According to r2SCAN, In4BiTe3 (space group I4/mmm) has an electronic DOS in a window of about ±0.4 eV centered on the Fermi energy of 0.347 states/eV per atom.

At the r²SCAN+rVV10 level, Fe<sub>Mo</sub> in ZrWMo<sub>2</sub>S<sub>8</sub> (space group P-6m2) (1 in 6) shows a ΔE<sub>sub</sub> of 3.37 eV.

According to r²SCAN0, Cu<sub>4</sub>Ga<sub>3</sub>AlO<sub>8</sub> (space group P2/m) has a theoretical widest DOS gap near the Fermi level E<sub>F</sub> of 3.899 eV and a theoretical HOMO-LUMO energy gap ΔE<sub>HL</sub> of 3.899 eV.

At the r2SCAN level, Al-site Bi in AlAgS2 (space group No. 156) (1/9 substitution) shows a ΔE<sub>sub</sub> of 2.91 eV.

According to r2SCAN, the (100) surface plane of Ag<sub>4</sub>Zn<sub>3</sub> (space group I4/mmm) (4.6 Å film) has a surface energy σ of 1.15 J m⁻².

According to LDA, the (11-20) surface plane of ordered Sn<sub>0.8</sub>Ge<sub>0.2</sub>Te (space group R-3m) (8.8 Å film) has an E<sub>vac</sub> − E<sub>VBM</sub> of 4.64 eV.

According to PBEsol, the (001) surface of MgInBr3 (space group Pnma) (7.6 Å film) has an E<sub>vac</sub> − E<sub>VBM</sub> of 6.05 eV.

According to PBEsol, the (10-10) surface plane of Fe<sub>2</sub>CoNi<sub>3</sub> (space group P-3m1) (4.3 Å film) has an electron work function of 4.73 eV.

According to LDA, Ni<sub>Ga</sub> in hexagonal InGaO<sub>3</sub> (1 in 8) has a net magnetic moment of the simulation cell (spin only) of 1 μB and a maximum local spin moment of 0.743 μB.

At the DD-r²SCANH level, P substituting for Te (site 3 of 4) in MgCd5S2Te4 (space group P3m1) (1 in 12) shows a theoretical HOMO-LUMO energy gap ΔE<sub>HL</sub> of 0.000 eV.

According to HISS, a (100) surface slab of PtZn<sub>3</sub> (about 8 Å thick, with Ni for the outermost Pt) has a theoretical bandgap of 0.00 eV.

According to HSE06, the (0001) surface of rhombohedral Ni3Se2 (space group R32) (9.5 Å film) has an electron work function of 5.37 eV.